First-principles data

Compound	Space group	Method	Electronic DOS in a window of about ±0.2 eV centered on the Fermi energy [states/eV per atom]
Ge1 Rh2 Sb1	Pmc2_1, No. 26	HSE	0.116
GaBAsSb	Pmm2	WC	0.051
Au2 Ca1 Ga1 Mg1	I-4m2, No. 119	HSEsol	0.432
Mg3 Rh4 Ta1	R-3m, No. 166	LDA	0.276